Within r2SCAN, Ti<sub>2</sub>Au<sub>8</sub>Al in No. 71 is found to have a CIE L* of 77, an a* coordinate in CIELAB color space of 1, a CIELAB yellow-blue coordinate b* of -2 and a C* (CIELAB color) of 2.